| Crystal | Symmetry | Case | Theory | Remark | Result |
|---|---|---|---|---|---|
| low-density a-InGaZnO4 model with ρ = 5.24 g·cm⁻³ | - | O atom (bonded to 1 In and 2 Ga; to 2 In and 2 Ga without the defect; 2.70 Å from the defect) at interstitial H (charge -1; as H on metal; nearest metals In at 1.9 Å, In at 2.1 Å, Ga at 3.1 Å, Ga at 3.1 Å and Zn at 3.4 Å) | DFT (r2SCAN) | not checked against measurements; a learned potential made the glass; usually not the lowest form at this charge; without the cell's charged background, about 0.2 eV higher per unit of positive charge; with the core hole its sign may differ | initial-state O 1s binding-energy shift (relative to its element's mean in the defect-free film) -0.07 eV; initial-state O 1s binding-energy shift (relative to the same atom without the defect) -0.47 eV |
| hydroxylated monoclinic HfO2(-111), with 2.3 terminal OH and 2.3 bridging OH per nm² | - | reaction O-H* + AlMe2Cl → O-AlMeCl* + CH4 (first ligand exchange), simulation cell of area 1.31 nm² | r2SCAN+rVV10 | not checked against measurements | adsorption energy before reaction (negative if bound) -2.66 eV; reaction energy (from the separated reactants to the separated products) -3.52 eV; reaction energy (from the separated reactants to the separated products, at the best site found) -3.73 eV; reaction energy (from the separated reactants to the adsorbed products, before desorption) -3.65 eV; desorption energy of the gaseous product 0.12 eV |
| bis(N,N'-diisopropylacetamidinato)iron adsorbed on α-cristobalite SiO2(101) with 4.9 single silanols per nm² | - | coverage 0.61 per nm², intact | r2SCAN+rVV10 | - | net Bader charge on the adsorbate 0.13 e; vacuum level shift on adsorption -0.99 eV; magnitude of the adsorbate's Hirshfeld spin moment 3.96 μB |
| gaseous Si(nBu)F3 | - | name: butyltrifluorosilane | ωB97M-V//ωB97X-D3(BJ) | the ion is at best metastable | Si 3p share of the extra electron's orbital in the relaxed anion 40 %; Si 3s share of the extra electron's orbital in the relaxed anion 24 %; F 2p share of the extra electron's orbital in the relaxed anion 17 %; share of the extra electron's orbital in the relaxed anion that lies outside the free atoms' occupied shells 10 %; root-mean-square radius of the extra electron's orbital in the relaxed anion 1.9 Å |
| surface dissociation step CH3CH2CH* + * → CH3CH2C* + H* on Co/Si-terminated CoSi(100) | - | - | harmonic transition-state theory on optB88-vdW//rev-vdW-DF2 | the same calculation in rev-vdW-DF2 missed its lab check on barriers | log10 of the forward rate constant in s⁻¹ (200 °C) 7.1; log10 of the forward rate constant in s⁻¹ (300 °C) 8.2; log10 of the forward rate constant in s⁻¹ (400 °C) 9.0; log10 of the backward rate constant in s⁻¹ (300 °C, per site at unit coverages) 9.6 |
| alpha-Al2O3 | R-3c | Mo on Al's site | DD-RSH-CAM | less sure for a partly filled d or f shell; a charge may not be stable; the host's gap may be too wide | transition level above valence band (-1/-2) 9.12 eV; transition level below conduction band (-1/-2) 0.86 eV; transition level above valence band (-2/-3) 9.28 eV; transition level below conduction band (-2/-3) 0.70 eV |
| gaseous TeHI | - | - | PBE0-D3(BJ) | - | dipole moment 1.04 D; HOMO energy -6.46 eV; theoretical HOMO-LUMO gap 3.64 eV; zero-point energy 17.7 kJ/mol; standard entropy at 298 K 292 J/(mol K); harmonic wavenumber of the strongest infrared band 2143 cm-1 |
| hydroxylated m-ZrO2(-111), bridging OH coverage 4.5 nm⁻² | - | reaction O-[C3H9Si]* + MoCl5 → O-MoCl4* + [C3H9Si]Cl at a full inhibitor layer of (dimethylamino)trimethylsilane (bound by SiMe3(NMe2) + H* → SiC3H9* + C2H7N; 3.0 per nm²), supercell area of 1.33 nm² | r2SCAN+rVV10 | not checked against measurements; a surface atom is drawn up, over an unknown barrier; other bonds change too | reaction energy (from the separated reactants to the adsorbed products) -1.44 eV; reaction energy (from the separated reactants to the separated products) -1.17 eV |
| Te-doped 3C-SiC (F-43m) with 6.25% of the Si sites substituted (3.0×10²¹ cm⁻³) | - | periodically doped with neutral impurities, r2SCAN cell parameters from before doping, excluding SOC | LAK on r2SCAN geometries | the same calculation in HSE06 missed its lab check | optical effective mass (undoped host with as many electrons in rigid bands) 0.470 m_e; unscreened plasma energy (undoped host with as many electrons in rigid bands) 4.21 eV |
| AlMe3 adsorbed on bare Al(111) | - | coverage 0.91 per nm², intact | r2SCAN+rVV10 | - | shortest bond from adsorbate Al to surface Al 3.03 Å; largest change in Al-C bond length on adsorption 0.036 Å |
| CH3C(C)CHC(CH)CH3_ads on ruthenium (0001) | - | - | optB88-vdW//rev-vdW-DF2 | the same calculation in rev-vdW-DF2 missed its lab check | formation energy (against CH4(g) and H2(g)) 4.62 eV |
| removal of H2O from gaseous NiCl2(OH2) to leave NiCl2 | - | - | PBE0-D3(BJ)//ωB97X-D3(BJ) | not checked against measurements | bond dissociation energy at 0 K 0.73 eV |
| amorphous SiOCN with 11% H (modelled as Si40O40N18C10H14) | - | reaction Si-O + NH3 → Si-NH2 + H-O of one molecule with one Si-O bond, at the bond with the lowest transition state found | r2SCAN on r2SCAN+rVV10 geometries | barely checked against measurements; the glass is a bond-switching model; probably about 0.2 eV too low, to judge by coupled cluster on molecules | activation barrier (from the molecule's lowest state beside the bond) 0.95 eV |
| a parallel bilayer of MoSe2 midway between AbA BcB and AbA CaC stacking | - | under a vertical pressure of 0.5 GPa, sites lettered from the bottom, anions in capitals | r2SCAN+rVV10 | not checked against measurements | energy (enthalpy) relative to AbA BcB stacking 18.21 meV per unit cell; interlayer spacing between the facing atomic planes 3.292 Å |
| ScAl3 | Pm-3m, No. 221 | Ti_Al defect | DFT (r2SCAN) | not checked against measurements; it's magnetic in only some functionals | formation energy relative to that of Ti's most stable site (extreme Al-rich limit, where a native defect costs no energy) 2.81 eV; formation energy relative to that of Ti's most stable site (extreme Sc-rich limit, where a native defect costs no energy) 0.00 eV; formation energy relative to that of Ti's most stable site (chemical potentials midway between their two extremes) 1.08 eV |
| CH3Br on Si-terminated NbSi2(10-12) | - | - | rev-vdW-DF2 | - | shortest bond from adsorbate Br to surface Nb 2.88 Å; C-H bond length within the adsorbate 1.09 Å; C-Br bond length within the adsorbate 1.98 Å |